Co4IrPtCu4Al6 (Fmm2) by DFT-PBEsol -> mean Ir–neighbor distance (12 nearest neighbors) 2.639 Å
Ti2Co3Ir2Pt (C2/m) by DFT-r2SCAN -> mean Ir–neighbor distance (12 nearest neighbors) 2.641 Å, mean Pt–neighbor distance (12 nearest neighbors) 2.641 Å
V3NiIr2 (C2/m) by DFT-r2SCAN -> mean Ir–neighbor distance (12 nearest neighbors) 2.652 Å, mean Ni–neighbor distance (12 nearest neighbors) 2.629 Å